Simulation summary

- InAl2PBi2 (P3m1): PET-MAD-S 1.6 (machine-learned potential) average volume per atom 29.9 A^3/atom